Computed values

Calculations on V11Ru (space group Immm) with r²SCAN yield a cell volume per atom of 13.2 A^3/atom. With r2SCAN+rVV10, we obtain for Ag3MnSe4 (space group I-42m, No. 121) a cell volume per atom of 24.7 A^3/atom. Calculations on Sr2Ag2In (space group C2/c, No. 15) with r²SCAN yield a cell volume per atom of 28.3 A^3/atom. Calculations on LiTl2Pu3O12 (space group C2/m, No. 12) with r2SCAN+U yield a cell volume per atom of 16.9 A^3/atom. With r²SCAN, we obtain for FrOCN (space group Ima2, No. 46) a cell volume per atom of 22.7 A^3/atom. With r²SCAN, we obtain for La2AuS4 (space group P21/c, No. 14) a cell volume per atom of 23.2 A^3/atom. Calculations on Rb5K3H8 (space group R-3m) with r2SCAN+rVV10 yield a cell volume per atom of 24.7 A^3/atom. With r²SCAN, we obtain for Cs2In7Bi (space group P-4m2, No. 115) a cell volume per atom of 33.8 A^3/atom. With r²SCAN, we obtain for Ta5Nb4Rh (space group P4/mmm, No. 123) a cell volume per atom of 17.6 A^3/atom. Calculations on Yb5Ni4Sn10 (space group P4/mbm) with r²SCAN yield a cell volume per atom of 22.3 A^3/atom. Calculations on ErOs2 (space group P63/mmc) with r²SCAN yield a cell volume per atom of 17.5 A^3/atom. With r²SCAN, we obtain for La2Pd2SnP (space group P-6m2, No. 187) a cell volume per atom of 23.8 A^3/atom.